Formula & Case & Functional & Remark & Core-level Hf 4f7/2 binding energy (from the vacuum level of the adsorbate-free surface, calibrated to one measured line) [eV] \\
\hline
bare monoclinic HfO2(-111) & surface Hf atom (bonded to 6 O, and to N of the adsorbate; 1.4 Å below the adsorbate-free surface's top heavy atom) beside intact adsorbed trisilylamine, coverage 0.76 per nm² & r²SCAN ΔSCF on r²SCAN+rVV10 geometries & its lab check passed, but had no case like this; its calibration, in a metal, may not carry over; at best metastable, as a reacted form is lower; less sure for a transition metal in a compound & 21.58 \\